DFT results

Task: estimate the r2SCAN result for B4 MgSe ([11̄00] axis strained uniaxially by +0.75%).
Answer: calculated energy band gap 3.33 eV
Experiment gives unstrained MgSe (zincblende, F-43m) a band gap of 4.0 eV.